Simulation summary

compound; space group; system; theory; remark; result
PtN2; Pa-3; F substituting for N, 1 in 16; DD-r²SCANH; doubtful: the moment doesn't fit the electron count, so bands are partly filled on this k-mesh; "computed widest gap in the density of states around EF 0.325 eV; computed E_gap (HOMO-LUMO) 0.000 eV; M_tot per cell 1.5 μ_B; maximum site-projected spin moment 0.638 μ_B"
rhombohedral Al4N2PAs; R3m; -; r2SCAN; -; DOS near EF (about ±0.4 eV) 0.074 states/eV per atom
Cd3Zn2SeTe4; Imm2; (010) surface, 6.6 Å film; HISS; -; ionization potential (IP) 5.9 eV
monoclinic LaRuSn(001); C2/m; slab thickness = 5.0 Å; HSE06; doubtful; computed minimum direct energy gap 0.201 eV
TlSe-type InGaTe2(100); -; slab thickness = 12.4 Å; HSE06; -; computed minimum direct energy gap 0.595 eV
tetragonal Co4Zn(110); I4/m; slab thickness = 3.9 Å; r2SCAN; -; computed bandgap energy 0.0 eV
monoclinic Sr2ZnIn2; C2/m; Li_Zn defect, site fraction 1/6; PBEsol; -; DOS near EF (about ±0.4 eV) 0.692 states/eV per atom
rhombohedral Cd3Zn5Se4Te4; R3m; -; MACE-MPA-0+D3(BJ) (machine-learned potential); -; E_f -0.5 eV/atom
Zr6FeAs2; P-62m; -; PET-OMat-S (machine-learned potential); -; E_f -0.7 eV/atom
rhombohedral Ga5NP3As; R3m; -; LDA; doubtful: it includes the strain energy of another functional's geometry; E_f -0.3 eV/atom
CaPb2O2Cl2; C2/m; sheet, 1 layer; rVV10; -; E_f -1.8 eV/atom
monoclinic NaLiH2S2; C2; As_S defect, site fraction 1/8; r2SCAN; -; "computed widest gap in the density of states around EF 1.425 eV; computed E_gap (HOMO-LUMO) 0.756 eV"
LaSc3Al8; P3m1; -; r2SCAN; -; "unit cell dimension a 5.442 Å; c-axis length 8.966 Å"
orthorhombic InGa5Al2N8; C222; -; HSE06; -; "computed widest gap in the density of states around EF 3.027 eV; computed E_gap (HOMO-LUMO) 3.027 eV"
triclinic Ga3AlN2P2; P1; Ga_P× defect (site 2 of 4), pure-element reservoirs, 32-atom supercell; PBEsol; doubtful: it relaxed to a cell whose proportions differ from the given one's by over 8%; defect formation enthalpy ΔHf 2.6 eV
yuanjiangite (AuSn); -; Y_Sn defect, with 25% yttrium; optB88-vdW; -; DOS near EF (about ±0.4 eV) 0.445 states/eV per atom